First-principles data

Ta3NbV2N6 (P321), -1.6% biaxial strain in the (0001) plane | PBE (remark: doubtful) | DOS within ~0.4 eV of EF 0.210 states/eV per atom
cubic Zr₃VN₄ (Pm3̄m) | RPBE | DOS within ~0.4 eV of EF 0.256 states/eV per atom | maximum site-projected spin moment 1.946 Bohr magnetons
Ti3P-type Ta₃Si, ε = +1.6% along [001], all other strain components zero | PBEsol | DOS within ~0.4 eV of EF 0.586 states/eV per atom | strain energy 4.194 meV per atom | applied uniaxial stress (σ > 0 for tension) 5.043 GPa
HfTa2Mo3C6 (Pm) | PBE | DOS within ~0.4 eV of EF 0.405 states/eV per atom
monoclinic TiRuNi₂Si₈ (P2/m), 4 GPa | r2SCAN | DOS within ~0.4 eV of EF 0.245 states/eV per atom
monoclinic ordered MoSi₀.₅Ge₁.₅ (Pm), biaxially strained by +3% in the (001) plane | PBE | DOS within ~0.4 eV of EF 0.138 states/eV per atom
tetragonal SnMgSe₂ (P4mm), 4 GPa | PBE (remark: doubtful) | DOS within ~0.4 eV of EF 0.178 states/eV per atom
orthorhombic ordered VTa₀.₅Nb₀.₅O₄ (Imm2), uniaxial strain ε = -2.4% along [010] | PBE | DOS within ~0.4 eV of EF 0.378 states/eV per atom | spin polarization ratio near the Fermi energy 93.66 % | maximum site-projected spin moment 1.760 Bohr magnetons | strain energy 8.452 meV per atom | applied uniaxial stress (σ > 0 for tension) -9.799 GPa
pyrite iridium oxide, biaxially strained by -1% in the (111) plane | PBE (remark: doubtful) | DOS within ~0.4 eV of EF 0.607 states/eV per atom
ScTaSbP (P-6m2), P-6m2 order with 35% unlike pairs | PBEsol | DOS within ~0.4 eV of EF 0.395 states/eV per atom | E_rel (reference: P6̄m2 ordering, 30% unlike pairs) -16.03 meV per atom
trigonal ZrPtS₂Se₂ (P3̄m1), shear strain of +4.5% between the [11̄00] and [112̄0] directions | PBE+D3(BJ) | DOS within ~0.4 eV of EF 0.157 states/eV per atom | strain energy 7.305 meV per atom | τ 2.476 GPa
pyrochlore cadmium osmate, uniaxial strain ε = -3% along [111] | LDA | DOS within ~0.4 eV of EF 0.555 states/eV per atom
orthorhombic HgSnMgO₃ (Pmm2), 12 GPa | PBE (remark: doubtful) | DOS within ~0.4 eV of EF 0.097 states/eV per atom
trigonal TiTa₂Nb₃N₆ (P3m1), biaxially strained by -0.8% in the (0001) plane | LAK | DOS within ~0.4 eV of EF 0.267 states/eV per atom
tetragonal V₂MoS₆ (P4₂/mnm), 15 GPa | WC | DOS within ~0.4 eV of EF 0.624 states/eV per atom
trigonal NbTi₂Mo₃N₆ (P3m1), 2.5 GPa | LDA | DOS within ~0.4 eV of EF 0.530 states/eV per atom